Simulation summary

Compound & Space group & Case & Method & Remark & Result \\
\hline
Au3Ge & Pm-3m, No. 221 & - & PET-OMat-S (machine-learned potential) & - & atomic volume 18.2 Å3/atom \\
CsRbOsO4 & C2, No. 5 & - & TM & - & heat of formation -1.31 eV atom⁻¹ \\
Ba2In5Al3 & P-4m2, No. 115 & pressurized to 1.5 GPa & r²SCAN & - & a-axis length 4.785 angstrom; c-axis lattice parameter 11.65 angstrom; D_calc 5.787 g/cm³; average nearest-neighbor distance 2.952 angstrom; shortest bond length from Al to its first coordination sphere 2.704 angstrom; longest Al–X distance (X = first-shell neighbor) 2.776 angstrom \\
GaAl4P4As & R3m, No. 160 & +1.2% [0001]/[11-20] shear strain & HSE & - & strong-absorption onset (α = 10 μm⁻¹) 3.896 eV; optical reflectance for 589 nm light 24.35 %; refractive index n (λ = 589 nm) 2.949; extinction coefficient k at 589 nm 0.000; refractive index n (λ = 193 nm) 2.410; extinction coefficient k at 193 nm 3.019 \\
PtTaNbTe6 & Cm, No. 8 & under biaxial strain of -1.5% in the (001) plane & r2SCAN+rVV10 & - & a-axis length 13.52 angstrom; b 3.532 angstrom; c-axis lattice parameter 11.26 angstrom; D_calc 8.524 g/cm³; average nearest-neighbor distance 2.710 angstrom; shortest bond length from Te to its first coordination sphere 2.616 angstrom \\
Ag3AsS4 & Pmn2_1, No. 31 & pressurized to 2 GPa & r²SCAN & - & calculated Eg^dir 1.109 eV \\
BaAgAlF6 & P312, No. 149 & - & PET-MAD-S 1.6 (machine-learned potential) & without LO-TO splitting & highest Γ-point phonon frequency 551 cm⁻¹ \\
Fe2PtNi3 & P4/mmm & -2.4% biaxial strain in the (001) plane & PET-OMat-S (machine-learned potential) & - & E(ε) − E(0) 10.88 meV atom⁻¹; average of the two in-plane principal stresses (tension taken as positive) -6.469 GPa \\
Mn3Co2PtNi2 & Fmm2, No. 42 & under biaxial strain of +2.4% in the (001) plane & HSEsol & doubtful: the run may have ended in a false, metastable or unconverged electronic or spin state & net magnetic moment μ 0.00 μB per atom \\
ZrMoSi2C4 & P3m1, No. 156 & - & GGA-PBEsol & - & heat of formation 0.11 eV atom⁻¹ \\
Li2AgF3 & P-3m1, No. 164 & pressurized to 1.5 GPa & EV93 & doubtful & hole effective mass mh* harmonically averaged over directions 3.163 m0 \\
NbIrCuAl & P-43m, No. 215 & - & BEEF-vdW & - & heat of formation -0.39 eV atom⁻¹ \\